Computed values

[r2SCAN-D4//ωB97X-D3(BJ)] dissociative ionization of gaseous TeOF4 into TeF4 + O⁺ + 2 e⁻ by electron impact (remark: not checked against measurements): thermodynamic threshold energy at 0 K = 15.59 eV
[ωB97M-V//ωB97X-D3(BJ)] gas-phase dissociative electron attachment e⁻ + AlCl(NHMe) → AlCl⁻ + NHMe (remark: not checked against measurements): thermodynamic threshold energy at 0 K = 1.96 eV
[ωB97M-V//ωB97X-D3(BJ)] dissociative attachment of a free electron to PtF4 (gas phase, products PtF3⁻ and F) (remark: not checked against measurements): thermodynamic threshold energy at 0 K = -1.00 eV
[B2GP-PLYP-D3(BJ)//ωB97X-D3(BJ)] gas-phase dissociative electron attachment e⁻ + P(OEt)3 → P(OEt)2 + OEt⁻ (remark: not checked against measurements): thermodynamic threshold energy at 0 K = 2.29 eV
[B2GP-PLYP-D3(BJ)//ωB97X-D3(BJ)] the gas-phase dissociative electron attachment e⁻ + HfCl(NMe2)3 → HfCl(NMe2)2⁻ + NMe2 (remark: not checked against measurements): thermodynamic threshold energy at 0 K = 3.82 eV
[B2GP-PLYP-D3(BJ)//ωB97X-D3(BJ)] gas-phase dissociative electron attachment e⁻ + n-C3F7 → CF3CF2CF + F⁻, parent molecule: heptafluoropropyl radical (remark: not checked against measurements): thermodynamic threshold energy at 0 K = 1.47 eV
[ωB97M-V//ωB97X-D3(BJ)] gas-phase ion-pair formation e⁻ + Hf(NMe2)4 → Hf(NMe2)3⁺ + NMe2⁻ + e⁻ (remark: not checked against measurements): thermodynamic threshold energy at 0 K = 8.92 eV
[CCSD(T)//ωB97X-D3(BJ)] gas-phase ion-pair formation e⁻ + MgCl(OEt) → MgCl⁻ + OEt⁺ (rearranged) + e⁻ (remark: not checked against measurements): thermodynamic threshold energy at 0 K = 8.89 eV
[B2GP-PLYP-D3(BJ)//ωB97X-D3(BJ)] dissociative ionization of gaseous WH2F into WHF + H⁺ + 2 e⁻ by electron impact (remark: not checked against measurements): thermodynamic threshold energy at 0 K = 16.58 eV
[r2SCAN-D4//ωB97X-D3(BJ)] dissociative ionization of gaseous SI2 into SI + I⁺ + 2 e⁻ by electron impact (remark: not checked against measurements): thermodynamic threshold energy at 0 K = 11.92 eV
[r2SCAN-D4//ωB97X-D3(BJ)] dissociative attachment of a free electron to HONO (gas phase, products NO2⁻ and H), parent molecule: nitrous acid (remark: not checked against measurements): thermodynamic threshold energy at 0 K = 1.04 eV
[PBE0-D3(BJ)//ωB97X-D3(BJ)] the gas-phase dissociative ionization e⁻ + La(OH)3 → La(OH)2 + OH⁺ + 2 e⁻ (remark: not checked against measurements): thermodynamic threshold energy at 0 K = 17.95 eV
[PBE0-D3(BJ)//ωB97X-D3(BJ)] gas-phase dissociative electron attachment e⁻ + BCl2(NHtBu) → BCl2 + NHtBu⁻ (remark: not checked against measurements): thermodynamic threshold energy at 0 K = 4.80 eV
[ωB97M-V//ωB97X-D3(BJ)] the gas-phase dissociative ionization e⁻ + TeHI → TeH⁺ + I + 2 e⁻ (remark: not checked against measurements): thermodynamic threshold energy at 0 K = 10.52 eV
[r2SCAN-D4//ωB97X-D3(BJ)] the gas-phase dissociative ionization e⁻ + SiH2(NEt2)2 → SiH2(NEt2)⁺ + NEt2 + 2 e⁻ (remark: not checked against measurements): thermodynamic threshold energy at 0 K = 9.80 eV
[ωB97M-V//ωB97X-D3(BJ)] gas-phase electron-impact dissociative ionization e + GeBrI2 → GeBrI⁺ + I + 2e (remark: not checked against measurements): thermodynamic threshold energy at 0 K = 10.13 eV